Computed values

Q: What does rev-vdW-DF2 give for CH<sub>3</sub>O on ruthenium(0001) with a chd precoverage of 1.9 per nm² (1.59 nm² cell, chd: 1,3-cyclohexadiene)?
A: The q<sub>ads</sub> (Bader) is -0.54 e, the adsorbate-induced work function change is -0.12 eV and the wavenumber of the stiffest harmonic adsorbate mode is 2947 cm⁻¹.

Task: estimate the rev-vdW-DF2 result for H2O adsorbed on Rh(211) precovered with 1.7 (MeCp) per nm² (1.78 nm² cell) (remark: the layer rearranges into a lower form than its reference).
Answer: q<sub>ads</sub> (Bader) 0.00 e, adsorbate-induced work function change 0.00 eV and wavenumber of the stiffest harmonic adsorbate mode 3512 cm⁻¹